First-principles data

| crystal | case | theory | remark | quadrupole coupling C_Q of ⁶⁷Zn [MHz] |
|---|---|---|---|---|
| InGaZnO₄ in the amorphous state | Zn atom (bonded to 4 O; 3.21 Å from the defect) at an O vacancy holding one H (charge -1; as H on metal; the missing O was bonded to 3 In and 1 Zn; nearest metals Zn at 1.5 Å, Zn at 1.7 Å, Zn at 1.8 Å, Zn at 2.4 Å and Zn at 3.2 Å) | LAK on r²SCAN geometries | such values missed their lab check; a learned potential made the glass; metals trap two of the electrons, and in HSE06 such forms are almost never as stable as charge +1; includes a lasting rearrangement of the glass | 21.5 |